Within LAK, F_O in the TiN(001)/m-HfO2(010)/TiN(001) stack with 3.7 excess O per nm² (interface #1, 4.7 Å from the electrode's outermost atomic layer, in the monoclinic phase of HfO2, CN = 3 (Hf), 9.4×10¹³/cm²) (remark: one site in one model) is found to have a number of electrons transferred from the defect to the electrode (Bader) of 0.69 and a Bader partial charge of F of -0.80 e.
Cl-for-O substitution in the amorphous HfO2 layer of an Ru(0001)-electrode stack (8.6 angstrom from the electrode's outer atomic plane at interface no. 1, inside non-crystalline HfO2, bonding partners 3 Hf, 10.5×10¹³ per square centimetre) was studied in LAK (remark: one site in one model), where its number of electrons transferred from the defect to the electrode (Bader) equals 0.42 and its Bader partial charge of Cl equals -0.75 e.
Mg-for-Hf substitution in amorphous HfO2 and amorphous SiO2 sandwiched between TiN(001) electrodes with 1.7 extra O per nm² (interface 1 (with the amorphous HfO2), 2.5 Å from the electrode's outermost plane, site with 1 N + 6 O neighbours, 8.6×10¹³ per cm²) was studied in DFT-PBEsol (remark: one site in one model), where its number of electrons transferred from the defect to the electrode (Bader) equals -0.79 and its Bader partial charge of Mg equals 1.73 e.
Within hybrid DFT (HSE06), Y-for-Al substitution in the amorphous Al2O3 layer of an Ru(0001)-electrode stack (2.4 Å from the terminating plane of the electrode at interface 1, local bonding 3 O + 2 Ru, density per area 10.5×10¹³ cm⁻²) (remark: one site in one model; run without spin) is found to have a number of electrons transferred from the defect to the electrode (Bader) of 0.07 and a Bader partial charge of Y of 2.05 e.
Within DFT (r2SCAN), substitutional La_Ta in the a-Ta2O5-based stack between TiN(001) electrodes, O excess 5.2 nm⁻² (2.9 Å from the terminating plane of the electrode at interface 1, local bonding 1 N + 6 O, density per area 8.6×10¹³ cm⁻²) (remark: one site in one model) is found to have a number of electrons transferred from the defect to the electrode (Bader) of -0.52, a closest-neighbor bond length of the La atom, to O of 2.310 Å and a Bader partial charge of La of 2.20 e.